Simulation summary

When HgGePAs (space group I2_12_12_1, no. 24) is calculated with r2SCAN meta-GGA, the volume is 23.8 Å³/atom.
We ran DFT (PBEsol) on YScPt2Sb2 (space group P-4m2) and found that its density is 9.615 g/cm³, its mean distance to the nearest neighbour is 2.767 Å, its mean distance from Y to its 4 nearest neighbours is 2.829 Å and its mean distance from Sc to its 4 nearest neighbours is 2.736 Å.
We ran r2SCAN meta-GGA on In3Al2As3P2 (space group R3m, no. 160) (remark: doubtful) and found that its lattice thermal conductivity along the c axis at 300 K is 11.06 W/(m K).
When In2Ga3P2Bi3 (space group R3m, no. 160) is calculated with DFT (PBEsol), the lowest optical phonon at the zone centre (negative if imaginary) is 20.15 cm⁻¹.
We ran DFT (PBEsol) on Zn4Se2STe (space group I-42m, no. 121) and found that its transverse speed of sound in a polycrystal is 2.335 km/s and its elastic Debye temperature is 274.1 K.
We ran r2SCAN meta-GGA on V4Co4SiGe3 (space group P-43m, no. 215) (at 8 GPa) (remark: without LO-TO splitting) and found that its top optical phonon is 410 cm-1.
We ran B3LYP on PbB2GeO6 (space group R-3, no. 148) (on the lattice of CaB2GeO6) and found that its calculated smallest direct gap is 6.210 eV.
When GaSc2AlN4 (space group Pmmm, no. 47) is calculated with r²SCAN+SOC, the calculated smallest direct gap is 1.240 eV.
When Ta8Hg (space group I4/mmm, no. 139) is calculated with optPBE-vdW, the volume is 18.6 Å³/atom.
We ran N12 on IrNiCuAl (space group F-43m, no. 216) and found that its energy of formation is -0.42 eV/atom.
We ran r²SCAN+rVV10 on HgSnSe (space group Cmme, no. 67) (remark: without LO-TO splitting) and found that its top optical phonon is 147 cm-1.
When CaLaRu2Sn2 (space group P4mm, no. 99) is calculated with DFT-LDA, the volume is 23.2 Å³/atom.
When TiSi3O8 (space group Pmmm, no. 47) is calculated with r2SCAN meta-GGA, the shear modulus (Hill average) is 182.1 GPa, the Young's modulus (Hill average) is 449.7 GPa, the Poisson's ratio (Hill average) is 0.235, the longitudinal speed of sound in a polycrystal is 11.14 km/s and the transverse speed of sound in a polycrystal is 6.556 km/s.
When ZnHg4S4Te (space group I-4, no. 82) is calculated with LC-ωPBE, the calculated smallest direct gap is 5.354 eV.
We ran r2SCAN meta-GGA on ordered NaCl0.75Br0.25 (space group Pm-3m, no. 221) and found that its volume is 23.2 Å³/atom.
When NbV2Al3 (space group C2/m, no. 12) is calculated with PET-OMAD-S (machine-learned potential) (remark: without LO-TO splitting), the top optical phonon is 370 cm-1.
We ran HSE06+D3 on SnCl3 (space group C2/m, no. 12) (at 8 GPa) (remark: doubtful: the cells may differ in a second way, such as a distortion that only some of them made, so their differences needn't come from the stated change; without LO-TO splitting) and found that its top optical phonon is 393 cm-1.
When zircon-type ZrSiO4 (+4.5% biaxial strain in the (110) plane) is calculated with r²SCAN+D3(BJ), the energy relative to the unstrained cell is 42.53 meV/atom and the mean in-plane stress, positive in tension is 13.50 GPa.
When PtCu2Al (space group F-43m, no. 216) is calculated with EAM (force field), the lowest optical phonon at the zone centre (negative if imaginary) is 140.4 cm⁻¹.
When Ag2Al (space group P-62m, no. 189) is calculated with HSE06 hybrid DFT, the volume is 16.7 Å³/atom.
We ran SG4 on Ag3Au3Zn4 (space group C2/m, no. 12) and found that its density of states within about 0.4 eV of the Fermi level is 0.254 states/eV per atom and its energy of mixing from Au3Zn2 and Ag3Zn2 in the Immm structure is -29.72 meV/atom.
When BaGaSi (space group P-6m2) is calculated with rev-vdW-DF2 (remark: doubtful: the pseudopotential, basis or grid may have caused an error), the highest zone-centre vibration of the computed cell is 314.2 cm⁻¹.
We ran HSE06 hybrid DFT on Sn2SbAs5 (space group Fmm2) (remark: doubtful: the cell and its end members may not have kept one structure) and found that its energy of mixing from SnSb3 and SnAs3 in the Pmm2 structure is -16.86 meV/atom.
When BiSbTe5 (space group Cm, no. 8) (-1% uniaxial strain along [010]) is calculated with HSE06+D3(BJ), the calculated smallest direct gap is 0.859 eV.
We ran HSE06 hybrid DFT on normal spinel Mg2SnO4 (space group Fd-3m, no. 227) and found that its calculated band gap is 3.75 eV.
When CaMgAgY (space group F-43m, no. 216) (+1.2% uniaxial strain along [110]) is calculated with HSE06 hybrid DFT, the volume is 27.0 Å³/atom.
When AlB2 (space group P6/mmm, no. 191) is calculated with DFT-LDA, the density of states within about 0.4 eV of the Fermi level is 0.125 states/eV per atom.
We ran MS0 on Ti2AuB2 (space group Cmmm, no. 65) and found that its density of states within about 0.2 eV of the Fermi level is 0.336 states/eV per atom.
When BaCa2O3 (space group Immm, no. 71) is calculated with HSE06 hybrid DFT, the volume is 16.9 Å³/atom.
We ran rev-vdW-DF2 on Ca2SnTe3 (space group P-3m1, no. 164) and found that its energy of formation is -1.25 eV/atom.
We ran BLYP+D3(BJ) on ordered MgSe0.5Te0.5 (space group P3m1, no. 156) (-1.5% biaxial strain in the (0001) plane) and found that its volume is 28.3 Å³/atom.
We ran DFT (PBEsol) on Li2S (space group Pnma, no. 62) (-1% biaxial strain in the (100) plane) and found that its static permittivity is 13.0.